- Mg4Rh2PtAu (space group R-3m): MACE-MPA-0 (machine-learned potential) lowest optical phonon frequency at Γ (imaginary shown as negative) 72.94 cm^-1
- Rh5CuAl4 (space group P4/mmm): DFT (PBEsol) lowest optical phonon frequency at Γ (imaginary shown as negative) 75.79 cm^-1
- tetragonal intermetallic CaMg4Ag2 (space group P4_2/mnm): PET-OMAD-S (machine-learned potential) lowest optical phonon frequency at Γ (imaginary shown as negative) 49.51 cm^-1
- tetragonal intermetallic Sr4CaZn (space group P4/mmm): DFT (r2SCAN) lowest optical phonon frequency at Γ (imaginary shown as negative) 36.81 cm^-1
- Ru4FeIr4 (space group I4/mmm): DFT (r2SCAN) (remark: doubtful) lowest optical phonon frequency at Γ (imaginary shown as negative) 118.7 cm^-1
- Ba2SnGe (space group Amm2): DFT (PBEsol) lowest optical phonon frequency at Γ (imaginary shown as negative) 65.29 cm^-1
- orthorhombic intermetallic ZrCuGa (space group Pnma): DFT (PBEsol) lowest optical phonon frequency at Γ (imaginary shown as negative) 78.08 cm^-1
- trigonal silver chromium titanium selenide (Ag2Cr2TiSe6) (space group P-31m): MACE-MPA-0 (machine-learned potential) lowest optical phonon frequency at Γ (imaginary shown as negative) 26.65 cm^-1
- trigonal intermetallic Fe7Ni2 (space group P-3m1): DFT (PBEsol) lowest optical phonon frequency at Γ (imaginary shown as negative) 131.8 cm^-1
- tetragonal lanthanum copper cobalt phosphide (LaCuCoP2) (space group I-4m2): DFT (r2SCAN) (remark: doubtful: it relaxed to a cell whose proportions differ from the given one's by over 8%) lowest optical phonon frequency at Γ (imaginary shown as negative) 97.63 cm^-1
- Ru2CoNiAl4 (space group I4/mmm): SevenNet-l3i5 (machine-learned potential) lowest optical phonon frequency at Γ (imaginary shown as negative) 120.3 cm^-1
- V3PtN (space group C2/m): PET-OMat-S (machine-learned potential) lowest optical phonon frequency at Γ (imaginary shown as negative) 96.87 cm^-1
- orthorhombic intermetallic Ni5Sn (space group Cmmm): MACE-MPA-0 (machine-learned potential) lowest optical phonon frequency at Γ (imaginary shown as negative) 121.8 cm^-1
- trigonal intermetallic Nb5Mo4 (space group P-3m1): DFT (PBEsol) lowest optical phonon frequency at Γ (imaginary shown as negative) 128.5 cm^-1
- rhombohedral intermetallic CoPtNiAl (space group R3m): MACE-MPA-0 (machine-learned potential) lowest optical phonon frequency at Γ (imaginary shown as negative) 73.35 cm^-1
- Mo4C3 (space group R3m): DFT (PBEsol) lowest optical phonon frequency at Γ (imaginary shown as negative) 88.92 cm^-1
- tetragonal intermetallic CaLa4Zn5 (space group P4/mmm): DFT (PBEsol) lowest optical phonon frequency at Γ (imaginary shown as negative) 38.73 cm^-1
- rhombohedral intermetallic Hf3Cu2Al7 (space group R-3m): MACE-MPA-0 (machine-learned potential) lowest optical phonon frequency at Γ (imaginary shown as negative) 71.07 cm^-1
- rhombohedral nickel gold antimonide (Ni3AuSb8) (space group R-3): PET-OMat-S (machine-learned potential) lowest optical phonon frequency at Γ (imaginary shown as negative) 67.96 cm^-1
- cubic cesium iridium hydride (Cs3IrH6) (space group Fm-3m): DFT (PBEsol) lowest optical phonon frequency at Γ (imaginary shown as negative) 61.93 cm^-1
- tetragonal calcium palladium platinum germanide (CaPdPtGe2) (space group P4/nmm): PET-MAD-S 1.6 (machine-learned potential) lowest optical phonon frequency at Γ (imaginary shown as negative) 42.00 cm^-1
- tetragonal barium manganese rhodium phosphide (BaMnRhP2) (space group I-4m2): MACE-MPA-0 (machine-learned potential) lowest optical phonon frequency at Γ (imaginary shown as negative) 79.31 cm^-1
- trigonal Sc3As2S (space group P-3m1): PET-MAD-S 1.6 (machine-learned potential) lowest optical phonon frequency at Γ (imaginary shown as negative) 113.7 cm^-1
- orthorhombic intermetallic TiTa2Mo (space group Immm): EAM (force field) lowest optical phonon frequency at Γ (imaginary shown as negative) 99.67 cm^-1